DFT results

According to unimolecular rate theory on CCSD(T)//PBE0-D3(BJ), gaseous WO2Br2 (10 Pa in a N$_{2}$ background of 100 Pa) (remark: the same calculation in ωB97M-V missed its lab check on main-group rates) has a log10(k$_{max}$ / s⁻¹) for total one-step unimolecular decomposition at 100 °C, with k$_{max}$ an upper bound of -36.3, a log10(k$_{max}$ / s⁻¹) for total one-step unimolecular decomposition at 200 °C, with k$_{max}$ an upper bound of -25.5, a log10(k$_{max}$ / s⁻¹) for total one-step unimolecular decomposition at 300 °C, with k$_{max}$ an upper bound of -18.5 and a log10(k$_{max}$ / s⁻¹) for total one-step unimolecular decomposition at 400 °C, with k$_{max}$ an upper bound of -13.8.

At the unimolecular rate theory on ωB97M(2)//PBE0-D3(BJ) level, gaseous Co(Me-amd)2 (10 Pa in 100 Pa of N2, Me-amd: N,N'-dimethylacetamidinate) (remark: the same calculation in ωB97M-V missed its lab check on main-group rates; a ground state's spin is unsure) shows a log10(k$_{max}$ / s⁻¹) for total one-step unimolecular decomposition at 100 °C, with k$_{max}$ an upper bound of -17.9, a log10(k$_{max}$ / s⁻¹) for total one-step unimolecular decomposition at 200 °C, with k$_{max}$ an upper bound of -9.8, a log10(k$_{max}$ / s⁻¹) for total one-step unimolecular decomposition at 300 °C, with k$_{max}$ an upper bound of -4.6, a log10(k$_{max}$ / s⁻¹) for total one-step unimolecular decomposition at 400 °C, with k$_{max}$ an upper bound of -0.9 and a temperature for an upper-limit total one-step unimolecular decomposition rate of 0.01 s⁻¹ of 365 °C.

According to unimolecular rate theory on r2SCAN-D4//PBE0-D3(BJ), gaseous TiBr3 (10 Pa in a N$_{2}$ background of 100 Pa) (remark: the same calculation in ωB97M-V missed its lab check on main-group rates) has a log10(k$_{max}$ / s⁻¹) for total one-step unimolecular decomposition at 100 °C, with k$_{max}$ an upper bound of -39.1, a log10(k$_{max}$ / s⁻¹) for total one-step unimolecular decomposition at 200 °C, with k$_{max}$ an upper bound of -28.2, a log10(k$_{max}$ / s⁻¹) for total one-step unimolecular decomposition at 300 °C, with k$_{max}$ an upper bound of -21.1 and a log10(k$_{max}$ / s⁻¹) for total one-step unimolecular decomposition at 400 °C, with k$_{max}$ an upper bound of -16.3.

According to unimolecular rate theory on r2SCAN-D4//PBE0-D3(BJ), gaseous RhH(CO)4 (10 Pa in a N$_{2}$ background of 100 Pa) (remark: the same calculation in ωB97M-V missed its lab check on main-group rates) has a log10(k$_{max}$ / s⁻¹) for total one-step unimolecular decomposition at 100 °C, with k$_{max}$ an upper bound of 2.5, a log10(k$_{max}$ / s⁻¹) for total one-step unimolecular decomposition at 200 °C, with k$_{max}$ an upper bound of 4.4, a log10(k$_{max}$ / s⁻¹) for total one-step unimolecular decomposition at 300 °C, with k$_{max}$ an upper bound of 5.5 and a log10(k$_{max}$ / s⁻¹) for total one-step unimolecular decomposition at 400 °C, with k$_{max}$ an upper bound of 6.0.

At the unimolecular rate theory on CCSD(T)//PBE0-D3(BJ) level, gaseous SiF4 (10 Pa in a N$_{2}$ background of 100 Pa) (remark: the same calculation in ωB97M-V missed its lab check on main-group rates) shows a log10(k$_{max}$ / s⁻¹) for total one-step unimolecular decomposition at 100 °C, with k$_{max}$ an upper bound of -78.1, a log10(k$_{max}$ / s⁻¹) for total one-step unimolecular decomposition at 200 °C, with k$_{max}$ an upper bound of -58.1, a log10(k$_{max}$ / s⁻¹) for total one-step unimolecular decomposition at 300 °C, with k$_{max}$ an upper bound of -45.1 and a log10(k$_{max}$ / s⁻¹) for total one-step unimolecular decomposition at 400 °C, with k$_{max}$ an upper bound of -36.1.

According to unimolecular rate theory on CCSD(T)//PBE0-D3(BJ), gaseous Pt(CH3)2(cod) (10 Pa in 100 Pa of N2, cod: 1,5-cyclooctadiene) (remark: the same calculation in ωB97M-V missed its lab check on main-group rates; faster routes may be missing) has a log10(k$_{max}$ / s⁻¹) for total one-step unimolecular decomposition at 100 °C, with k$_{max}$ an upper bound of -12.2, a log10(k$_{max}$ / s⁻¹) for total one-step unimolecular decomposition at 200 °C, with k$_{max}$ an upper bound of -5.4, a log10(k$_{max}$ / s⁻¹) for total one-step unimolecular decomposition at 300 °C, with k$_{max}$ an upper bound of -0.9, a log10(k$_{max}$ / s⁻¹) for total one-step unimolecular decomposition at 400 °C, with k$_{max}$ an upper bound of 2.2 and a temperature for an upper-limit total one-step unimolecular decomposition rate of 0.01 s⁻¹ of 270 °C.

At the unimolecular rate theory on PBE0-D3(BJ) level, gaseous CHCCCH (10 Pa in 100 Pa of N2) (remark: the same calculation in ωB97M-V missed its lab check on main-group rates; faster routes may be missing) shows a log10(k$_{max}$ / s⁻¹) for total one-step unimolecular decomposition at 100 °C, with k$_{max}$ an upper bound of -57.1, a log10(k$_{max}$ / s⁻¹) for total one-step unimolecular decomposition at 200 °C, with k$_{max}$ an upper bound of -41.4, a log10(k$_{max}$ / s⁻¹) for total one-step unimolecular decomposition at 300 °C, with k$_{max}$ an upper bound of -31.1 and a log10(k$_{max}$ / s⁻¹) for total one-step unimolecular decomposition at 400 °C, with k$_{max}$ an upper bound of -24.0.

According to unimolecular rate theory on ωB97M-V//PBE0-D3(BJ), gaseous SiI3N(C(CH3)(NCH(CH3)2))(CH(CH3)2) (10 Pa in a N$_{2}$ background of 100 Pa) (remark: this method missed its lab check on main-group rates; faster routes may be missing) has a log10(k$_{max}$ / s⁻¹) for total one-step unimolecular decomposition at 100 °C, with k$_{max}$ an upper bound of -16.1, a log10(k$_{max}$ / s⁻¹) for total one-step unimolecular decomposition at 200 °C, with k$_{max}$ an upper bound of -9.2, a log10(k$_{max}$ / s⁻¹) for total one-step unimolecular decomposition at 300 °C, with k$_{max}$ an upper bound of -4.6, a log10(k$_{max}$ / s⁻¹) for total one-step unimolecular decomposition at 400 °C, with k$_{max}$ an upper bound of -1.4 and a temperature for an upper-limit total one-step unimolecular decomposition rate of 0.01 s⁻¹ of 380 °C.

At the unimolecular rate theory on r2SCAN-D4//PBE0-D3(BJ) level, gaseous cyclo[C(C(CH2)(CH3))CHCHC(CH3)CHCH] (10 Pa in a N$_{2}$ background of 100 Pa) (remark: the same calculation in ωB97M-V missed its lab check on main-group rates; faster routes may be missing) shows a log10(k$_{max}$ / s⁻¹) for total one-step unimolecular decomposition at 100 °C, with k$_{max}$ an upper bound of -31.6, a log10(k$_{max}$ / s⁻¹) for total one-step unimolecular decomposition at 200 °C, with k$_{max}$ an upper bound of -21.4, a log10(k$_{max}$ / s⁻¹) for total one-step unimolecular decomposition at 300 °C, with k$_{max}$ an upper bound of -14.7, a log10(k$_{max}$ / s⁻¹) for total one-step unimolecular decomposition at 400 °C, with k$_{max}$ an upper bound of -10.0 and a temperature for an upper-limit total one-step unimolecular decomposition rate of 0.01 s⁻¹ of 680 °C.

According to unimolecular rate theory on PBE0-D3(BJ), gaseous SiI3N(CH3)2 (10 Pa in a N$_{2}$ background of 100 Pa) (remark: the same calculation in ωB97M-V missed its lab check on main-group rates) has a log10(k$_{max}$ / s⁻¹) for total one-step unimolecular decomposition at 100 °C, with k$_{max}$ an upper bound of -21.4, a log10(k$_{max}$ / s⁻¹) for total one-step unimolecular decomposition at 200 °C, with k$_{max}$ an upper bound of -13.2, a log10(k$_{max}$ / s⁻¹) for total one-step unimolecular decomposition at 300 °C, with k$_{max}$ an upper bound of -7.9, a log10(k$_{max}$ / s⁻¹) for total one-step unimolecular decomposition at 400 °C, with k$_{max}$ an upper bound of -4.1 and a temperature for an upper-limit total one-step unimolecular decomposition rate of 0.01 s⁻¹ of 475 °C.

At the unimolecular rate theory on CCSD(T)//PBE0-D3(BJ) level, gaseous PtI2 (10 Pa in 100 Pa of N2) (remark: the same calculation in ωB97M-V missed its lab check on main-group rates; a large T1 diagnostic; the program warned about an electronic state; spin-orbit coupling is treated only roughly) shows a log10(k$_{max}$ / s⁻¹) for total one-step unimolecular decomposition at 100 °C, with k$_{max}$ an upper bound of -19.6, a log10(k$_{max}$ / s⁻¹) for total one-step unimolecular decomposition at 200 °C, with k$_{max}$ an upper bound of -13.4, a log10(k$_{max}$ / s⁻¹) for total one-step unimolecular decomposition at 300 °C, with k$_{max}$ an upper bound of -9.3, a log10(k$_{max}$ / s⁻¹) for total one-step unimolecular decomposition at 400 °C, with k$_{max}$ an upper bound of -6.5 and a temperature for an upper-limit total one-step unimolecular decomposition rate of 0.01 s⁻¹ of 675 °C.

At the unimolecular rate theory on ωB97M(2)//PBE0-D3(BJ) level, gaseous CH3CCN(CH3)CH3 (10 Pa in 100 Pa of N2) (remark: the same calculation in ωB97M-V missed its lab check on main-group rates; faster routes may be missing) shows a log10(k$_{max}$ / s⁻¹) for total one-step unimolecular decomposition at 100 °C, with k$_{max}$ an upper bound of -20.5, a log10(k$_{max}$ / s⁻¹) for total one-step unimolecular decomposition at 200 °C, with k$_{max}$ an upper bound of -12.1, a log10(k$_{max}$ / s⁻¹) for total one-step unimolecular decomposition at 300 °C, with k$_{max}$ an upper bound of -6.7, a log10(k$_{max}$ / s⁻¹) for total one-step unimolecular decomposition at 400 °C, with k$_{max}$ an upper bound of -2.9 and a temperature for an upper-limit total one-step unimolecular decomposition rate of 0.01 s⁻¹ of 430 °C.